DFT results

When Pt_i in 4H-SiC in P63mc (4H polytype, charge -1, spin 1/2, about C1 symmetry, nucleus: C with 3 Si at 1.79 to 1.91 Å and 1 Pt at 2.02 Å, 2.39 Å from the atom with the most spin) is calculated with r2SCAN on HSE06 geometries (remark: in a test radical the isotropic part was over 25% off the all-electron value), the isotropic ¹³C hyperfine coupling a is 33.2 MHz and the axial ¹³C hyperfine coupling b (A∥ = a + 2b) is 8.87 MHz.